Calculated properties

crystal  symmetry  theory  hyperbolic bandwidth [eV]  ⟨ε<sub>2</sub>^inter⟩ (800–2500 nm)
ZnGa<sub>5</sub>Al<sub>4</sub>  C2/m  r²SCAN  0.00  76
BaAgAl  C2/m  r²SCAN  0.00  26
BaCuIn<sub>6</sub>  P4/mmm  r²SCAN  0.00  40
Ti3GeN2  P63/mmc  r²SCAN  0.00  58
LaGaBi<sub>2</sub>  P4/mmm  r²SCAN+rVV10  0.00  46
LaCu9Al4  I4/mcm  r²SCAN  0.00  47
HfNb<sub>2</sub>Mo<sub>3</sub>  P4/mmm  r²SCAN  0.00  42
ZrFeZn  Imma  r²SCAN  0.00  37
Mg<sub>3</sub>GaSn<sub>2</sub>  Cmmm  r²SCAN  0.00  49
CaScAu<sub>4</sub>Zn<sub>2</sub>  R-3m  r²SCAN  0.00  37
trinickel boride  I-4  r²SCAN  0.00  61
MnAuAl2  P4/mmm  r²SCAN  0.00  47
Zr<sub>3</sub>Cu<sub>9</sub>Al<sub>2</sub>  Immm  r²SCAN  0.00  46
Mg<sub>5</sub>Rh<sub>4</sub>Zn  P4/mmm  r²SCAN  0.00  31
CaScAgAu  P4mm  r²SCAN  0.00  27
Zr<sub>2</sub>S<sub>3</sub>  C2/m  r²SCAN  0.11  14